Simulation summary

We ran WC on BNO$_4$ [I-4, No. 82] and found that its formation energy is -0.82 eV atom⁻¹.